Calculated properties

DFT-r2SCAN run on W₂In₆TeO₁₈(11-20) surface [P321] finished: surface formation energy = 1.2 J m⁻²
r²SCAN+rVV10 run on SnHgAg₂Se₃S(001) surface [Cm] finished: surface formation energy = 0.3 J m⁻²
DFT-PBEsol run on breithauptite (NiSb) [P63/mmc], (21-31) surface, no spin finished: surface formation energy = 1.1 J m⁻²
r²SCAN+rVV10 run on MgYSi₂Te₆(0001) surface [R3] finished: surface formation energy = 0.1 J m⁻²
DFT-r2SCAN run on Al₁₀Zn₇Mg₄(0001) surface [P-3] finished: surface formation energy = 0.8 J m⁻²
DFT-r2SCAN run on Ta₈Zr₃C₇(30-2) surface [C2/m] finished: surface formation energy = 2.1 J m⁻²
DFT-r2SCAN run on PbBe3O4 [Ama2], (100) surface finished: surface formation energy = 0.5 J m⁻²
DFT-r2SCAN run on ReBi₄AgO₁₀(01-1) surface [P-1] (remark: perhaps lowered by a distortion) finished: surface formation energy = 0.3 J m⁻²